Calculated properties

- Bi3Mn on amorphous Al2O3: r²SCAN (remark: a learned potential made the glass; this method failed a lab check: effective work function on HfO₂) effective metal work function 4.360 eV
- film of cubic ZnSe(110) on rhombohedral GaF₃(10-14): r²SCAN+rVV10 with HSE06 band edges valence band offset (ZnSe relative to GaF₃) 5.49 eV, conduction band offset (ZnSe relative to GaF₃) 0.07 eV
- Ru(Re) solid solution: r²SCAN composition dependence of the stacking fault energy ∂γ_SFE/∂c 0.134 mJ/m² per at.%, stacking-fault formation energy per unit area in the pure metal 702.062 mJ/m², volume increase per atom of solute in solid solution 1.091 Å³
- KNbO₃/KSbO₃ heterojunction, (001) orientation, at the in-plane lattice constant of SrTiO₃: a dielectric-dependent hybrid + spin-orbit coupling valence band offset (KNbO₃ relative to KSbO₃) 0.371 eV, calculated band gap of KNbO₃ 2.983 eV, calculated band gap of KSbO₃ 1.436 eV